compound	space group	case	functional	remark	CBM effective mass [mₑ]
TiP2O6F2	P-3m1	2D sheet, thickness 1 layer	r2SCAN	-	1.04
ordered InSe0.5S0.5	Imm2	2D sheet, N = 2 layers	HSE06+D3(BJ)	-	0.20
Mg6SSe5	C2/m	-	HSE06	doubtful	0.29
CdI2-type SiS2	-	2D sheet, N = 2 layers	LDA	-	0.27
SbSeCl	R-3m	-	HSE12+SOC	-	0.27
H3OBr	R3m	sheet, 2 layers	HSEsol	-	0.49
Ag2CdSiS3Te	Cm	-	r2SCAN	-	0.19
LaPbSbO6	P312	-	HISS	-	0.50
SnPt2Se6	P-31m	2D sheet, N = 2 layers	optB88-vdW	-	1.21
ordered Hf0.25Zr0.75S2	P2/m	2D sheet, N = 2 layers	HSE06+D3(BJ)	doubtful: the result may have an error that comes from the set-up or the analysis	0.49
ordered Sn2HgSe1.5Te1.5	Pm	-	PBEsol	-	0.15
Pb4Cd2S3Se3	C2/m	-	PBEsol	doubtful: the gap is so narrow that the bands may be inverted	0.17
Cd5S4Se	I-4	-	r2SCAN+rVV10	-	0.14
Mg3Te2Se	Immm	-	vdW-DF-cx	doubtful	0.24
ordered MoS1.25Se0.5Te0.25	Pm	2D sheet, N = 2 layers	r2SCAN+D3(BJ)-ATM+SOC	-	0.49
ordered Na2Al0.5Ga0.5F5	C2/m	-	AK13	-	1.52